Simulation summary

compound & symmetry & case & method & remark & result \\
\hline
Si$_{28}$B$_6$P$_4$O$_{75}$ model of BPSG with three B and two P for every 14 Si & - & reaction B-O + HF → B-F + H-O of one molecule with one B-O bond, at one 1.35 Å bond selected for low product energy, attacked B coordinated by 3 O, leaving O by 1 B and 1 Si, B–O–Si angle 134° & transition-state theory on r²SCAN+rVV10 & not checked against measurements; the glass is a bond-switching model; the attacked bond doesn't fully break; no tunnelling or back reaction & log10 of the pre-exponential factor in s⁻¹ at 900 °C, including the zero-point contribution 12.5 \\
4-layer stack of H-MoTe2 in AbA BcB CbC AcA stacking & - & stacking notation starts at the bottom, capitals mark anions & rev-vdW-DF2 & not checked against measurements & E$_{VBM}$ − E$_{vac}$ (top side) -4.940 eV; conduction band minimum relative to the top vacuum level -4.121 eV \\
Al(CH$_3$)$_2$Cl(ads) → Al(CH$_3$)$_2$(ads) + Cl(ads) on the Rh(211) surface & - & - & harmonic transition-state theory on optB88-vdW//rev-vdW-DF2 & the same calculation in rev-vdW-DF2 missed its lab check on barriers; it probably has a faster way to split & base-10 logarithm of the forward reaction rate constant in s⁻¹ at 200 °C 11.3; base-10 logarithm of the forward reaction rate constant in s⁻¹ at 300 °C 11.5; base-10 logarithm of the forward reaction rate constant in s⁻¹ at 400 °C 11.6; log10(k$_{rev}$/s⁻¹) at 300 °C, per site at unit coverages 8.9; common logarithm of the reaction probability per molecule striking the surface from the gas at 300 °C 0.0 \\
gaseous ScCl2Br & - & name: bromodichloroscandium & PBE0-D3(BJ)//ωB97X-D3(BJ) & not checked against measurements & vertical ionization potential 10.74 eV; adiabatic ionisation potential (AIP) 10.30 eV; vertical electron affinity 1.69 eV; AEA 1.92 eV; vertical electron detachment energy of the anion 2.20 eV \\
non-crystalline Al$_2$O$_3$ with 7.2 surface OH groups per square nanometer & - & reaction [C11H19O2]* + Mo(CO)6 → [C11H19O2]Mo(CO)5* + CO at a full inhibitor layer of 2,2,6,6-tetramethyl-3,5-heptanedione (enol) (bound by Hthd + OH* → C11H19O2* + H2O; 1.8 per nm²), less one molecule per cell,, surface cell area 1.11 nm² & r²SCAN+rVV10 & one patch of a glass that a learned potential made; the slab has a lower form & transition-state Mo–O distance (reacting atoms) 2.97 Å; transition-state Mo–C distance (reacting atoms) 3.13 Å \\
amorphous HfO2 with 6.7 OH per nm² & - & reaction [C4H9S]* + Hf(OtBu)4 → OtBu* + [C4H9S]Hf(OtBu)3 (Hf(OtBu)4 = tetrakis(tert-butoxo)hafnium) at a full inhibitor layer of butanethiol (bound by BuSH + OH* → C4H9S* + H2O; 3.3 per nm²), 1.19 nm² cell & r²SCAN+rVV10 & not checked against measurements; one patch of a glass that a learned potential made & reaction energy from the separated reactants to the adsorbed products -0.53 eV \\
polar orthorhombic (Pca21) HfO2 with La on 3.12% of the cation sites and F on 1.56% of the anion sites & - & stress-free, one quasi-random Hf31LaO63F cell, lowest unconstrained path found for polarization reversal in 32 formula units & PBEsol & not checked against measurements & energy barrier for polarization reversal 59.5 meV per formula unit \\
amorphous InGaZnO$_4$ (a-InGaZnO$_4$) & - & O atom (bonded to 1 In, 1 Ga and 1 Zn; 2.96 Å from the defect) at interstitial H (charge -1; as a hydroxyl; nearest metals Zn at 2.1 Å, Ga at 2.4 Å, In at 2.5 Å, Zn at 2.6 Å and Zn at 2.7 Å) & LAK on r²SCAN geometries & such values missed their lab check; a learned potential made the glass; metals trap two of the electrons, and in HSE06 such forms are almost never as stable as charge +1; includes a lasting rearrangement of the glass & nuclear quadrupole coupling constant C_Q of ¹⁷O 5.63 MHz \\
MoCl(a) → Mo(a) + Cl(a) step on a hexagonal MoSi$_2$(10$\bar{1}$1) slab terminated by Si & - & - & RPBE//rev-vdW-DF2 & - & E$_a$ from the adsorbed reactant 1.33 eV \\
clean Ru(0001) & - & reaction HfCp2Cl2 → Hf(C5H5)2Cl* + Cl* (HfCp2Cl2 = dichlorobis(cyclopentadienyl)hafnium) at a full inhibitor layer of acetylacetone (enol) (bound by Hacac → C5H7O2* + ½ H2; 2.5 per nm²), 1.57 nm² supercell, gas pressure 10 Pa & transition-state theory on rev-vdW-DF2//r²SCAN+rVV10 & not checked against measurements; from a constrained structure, not a true saddle; other bonds change too; the inhibitors move aside, over an unknown barrier; the product can fall back, so it assumes a further step that takes 1 s; the top may be a constrained point on the way into the layer; with estimated vibrations & common logarithm of the net per-site reaction rate in s⁻¹ at 150 °C, competition from other reactions ignored -7.9; common logarithm of the net per-site reaction rate in s⁻¹ at 250 °C, competition from other reactions ignored -9.2; common logarithm of the net per-site reaction rate in s⁻¹ at 350 °C, competition from other reactions ignored -10.0 \\
single H-for-Si substitution in the terminating Co/Si plane of CoSi(100) & - & H sits at the side of the vacancy, whose formation is included & RPBE on rescaled rev-vdW-DF2 geometries & the same calculation in rev-vdW-DF2 missed its lab check on pure metals; run without spin, though it may be magnetic & E$_{seg}$ (vs. equivalent site 4.4 Å deep, negative when this site is preferred) -0.43 eV \\
c-silicon & - & interstitial Hf, charge 0, spin 1, about C3v symmetry, nucleus: Si with 4 Si at 2.31 to 2.46 Å and 1 Hf at 2.52 Å, 2.52 Å from the atom with the most spin, mean of 3 alike & PBEsol on HSE06 geometries & the ground state is unsure; sensitive to the k-mesh & local spin population from Voronoi analysis 0.050 electrons \\
a rearranged form of fluorinated β-Ga2O3(010), with terminal F and bridging F, after replacing 4.4 O per nm² by 2 F each & - & 1.37 nm² cell & r²SCAN+rVV10 & a rebuilt layer, which a real surface needn't reach; from a provisional projection & mean ICOHP per F-Ga bond, added F with 2 Ga neighbors -4.44 eV; mean F-Ga bond order (ICOBI) for added F bonded to 2 Ga 0.38 \\
gas-phase reaction SiMeCl3 + HF → SiFCl3 + CH4 & - & - & transition-state theory on ωB97M-V//PBE0-D3(BJ) & not checked against measurements; the barrier from the reactants' complex may be much higher & decadic logarithm of the rate per molecule (s⁻¹) at T = 200 °C with 100 Pa of the co-reactant -16.0; decadic logarithm of the rate per molecule (s⁻¹) at T = 300 °C with 100 Pa of the co-reactant -12.8; decadic logarithm of the rate per molecule (s⁻¹) at T = 400 °C with 100 Pa of the co-reactant -10.5 \\
clean Mo(110) & - & S atom (bonded to 4 Mo of the surface) of reacted SOCl2 (split into S (on Mo), O (on Mo) and 2 × Cl (on Mo)), adsorbed at an areal density of 0.89/nm² & r²SCAN on r²SCAN+rVV10 geometries & other products may be lower & atoms-in-molecules (AIM) charge on S in the ground state -0.87 e; S Bader charge (core-hole state, incl. hole charge) -0.66 e; ΔN$_{Bader}$ of the adsorbate (core-hole state minus ground state, overestimates charge transfer) 0.81 \\
CH$_2$C(CH)N–NiSi(010) adsorption system (nickel/silicon surface termination, Miller indices in the b < a < c setting) & - & - & rev-vdW-DF2 & this method missed its lab check & energy of formation from CH$_4$(g), NH$_3$(g) and H$_2$(g) 3.20 eV \\
Nb & Im-3m & Ta on Nb's site at the 1/2⟨111⟩ screw dislocation, Burgers vector 1/2⟨111⟩, line along ⟨111⟩, one defect per 8.5 Å of line & r²SCAN on PBEsol geometries & this method missed its lab check in other metals; only the best place tried, as it's hardly bound or is repelled & segregation energy to the dislocation, sign chosen so that positive means attraction -0.01 eV \\
*SiH$_4$ + *F → *SiH$_3$ + *HF on W(110) & - & - & rev-vdW-DF2 & not checked against measurements & Δ$_r$E for separately adsorbed species 1.26 eV \\
non-crystalline SiO$_2$ with 4.1 surface OH groups per square nanometer & - & SiH3Cl adsorbed, surface cell area 1.45 nm² & transition-state theory on HSE06-D3(BJ)//r²SCAN+rVV10 & not checked against measurements; one patch of a glass that a learned potential made; the slab has a lower form & activation energy for molecular desorption from the Arrhenius equation at 250 °C 0.53 eV; decadic logarithm of the molecular desorption rate constant in s⁻¹ at 150 °C 8.9; decadic logarithm of the molecular desorption rate constant in s⁻¹ at 250 °C 10.1; decadic logarithm of the molecular desorption rate constant in s⁻¹ at 350 °C 10.9; decadic logarithm of the molecular desorption rate constant in s⁻¹ at 450 °C 11.5 \\
dissociation of an isolated SO$_2$H$_2$ molecule into S(O)H$_2$ and O⁻ upon capture of a free electron & - & - & r²SCAN-D4//ωB97X-D3(BJ) & not checked against measurements & thermochemical reaction threshold ΔE(0 K) 3.00 eV \\
dinickel silicide (Ni$_2$Si) & Pnma, orthorhombic & Si-site Co & RPBE + defect scattering theory & not checked against measurements; the functionals differ widely & isotropic average of the dilute-limit defect resistivity per at.% 21.6 μΩ cm per at.% \\
ZrO$_2$ in the monoclinic P21/c phase, La substituting on 3.12% of cation sites and Cl on 1.56% of anion sites & - & relaxed lattice parameters and positions (zero stress), one Zr$_{31}$LaO$_{63}$Cl SQS, no configurational averaging & r²SCAN+rVV10 & not checked against measurements & Hill-averaged bulk modulus 164 GPa; shear modulus G (VRH) 91 GPa \\
an O vacancy with added NH near the interface of amorphous HfO2 on amorphous In2O3 & - & 2.4 Å into the amorphous In2O3 from interface 1 & HISS & one site in one model; a lower structure may be missing; the passivant doesn't stay bonded at the defect; includes a wider rearrangement of the stack; not checked against measurements & passivation reaction energy, atom exchange with N$_2$ and H$_2$ molecules, negative for an exothermic reaction, with the Fermi level at mid-gap of amorphous In$_2$O$_3$ 0.70 eV; passivation reaction energy (negative if exothermic) from NH$_3$, releasing H$_2$, Fermi level at mid-gap of amorphous In$_2$O$_3$ 1.92 eV \\
gallium-doped SiGe (F-43m) with a dopant concentration of 3.7×10²⁰ atoms/cm³ (1.56% of the germanium replaced) & - & ordered alloy, periodically repeated neutral dopants, lattice constants fixed at the undoped r2SCAN values, no SOC & r²SCAN & not checked against measurements & E$_V$ − E$_F$ 0.188 eV; energy difference between the conduction band edge and the Fermi level (E$_c$ − E$_F$) 0.927 eV \\
metathesis reaction Ga(CH$_3$)$_3$ + BCl$_3$ → Ga(CH$_3$)$_2$Cl + BCl$_2$CH$_3$ in the gas phase & - & - & transition-state theory with Eckart tunneling on PBE0-D3(BJ)//ωB97X-D3(BJ) & not checked against measurements & log₁₀[k$_∞$(100 °C)/(cm³ molec⁻¹ s⁻¹)] -17.7; log₁₀[k$_∞$(200 °C)/(cm³ molec⁻¹ s⁻¹)] -17.0; log₁₀[k$_∞$(300 °C)/(cm³ molec⁻¹ s⁻¹)] -16.5; log₁₀[k$_∞$(400 °C)/(cm³ molec⁻¹ s⁻¹)] -16.2 \\
Mg solute atom at the [001] symmetric tilt Σ5 (210) grain boundary in face-centred cubic Cu & - & substituted for the most compressed Cu atom, one solute atom per 0.86 nm² of grain boundary & r²SCAN & this method missed its lab check & ΔE$_{seg}$ (bulk Cu substitutional reference, negative = exothermic segregation) 0.04 eV \\
Si$_3$N$_4$(10$\bar{1}$0) (β phase, clean surface + 4.5 adsorbed HF per nm²) & - & 1.32 nm² supercell & r²SCAN+rVV10 & a rebuilt layer, which a real surface needn't reach; from a provisional projection & mean ICOHP per F-Si bond, added F with 1 Si neighbors -8.79 eV; mean F-Si bond order (ICOBI) for added F bonded to 1 Si 0.65 \\
the gas-phase ion-pair formation e⁻ + Co(SiH3)(CO)4 → Co(CO)4⁺ + SiH3⁻ + e⁻ & - & - & ωB97M-V//ωB97X-D3(BJ) & not checked against measurements; far from the other functionals; the double hybrid and the other functionals disagree; a ground state's spin is unsure & thermochemical reaction threshold ΔE(0 K) 7.88 eV \\
an isolated pair of neutral Ni and Sn atoms & - & lowest electronic state found, spin-unrestricted & scalar-relativistic MP2 & less sure, as one determinant describes the pair poorly; unlike r2SCAN's & net number of unpaired electrons at 2.2 Å 2 \\
SiClF3 adsorbed on Ru/Si-terminated CsCl-type RuSi(110) & - & - & detailed balance with unit sticking on optB88-vdW//rev-vdW-DF2 & the same calculation in rev-vdW-DF2 missed its lab check on binding energies & log₁₀ of the desorption rate coefficient in s⁻¹ at 200 °C 12.5; log₁₀ of the desorption rate coefficient in s⁻¹ at 300 °C 12.9; log₁₀ of the desorption rate coefficient in s⁻¹ at 400 °C 13.2 \\
Si-terminated C49-TiSi$_2$(021) (unit cell with a < c < b) with an adsorbed layer of CH$_3$C & - & supercell area of 1.36 nm² & rev-vdW-DF2 & the surface itself rearranges & work function for an areal density of 8.8 adsorbates per nm² 3.56 eV; average Bader charge per adsorbate at a coverage of 8.8 nm⁻² -1.60 e; work function for an areal density of 11.1 adsorbates per nm² 3.24 eV; average Bader charge per adsorbate at a coverage of 11.1 nm⁻² -1.67 e \\
the reaction CH2NH2* → CHNH2* + H* on Co(0001) & - & - & RPBE//rev-vdW-DF2 & - & E$_a$ from the adsorbed reactant 0.63 eV \\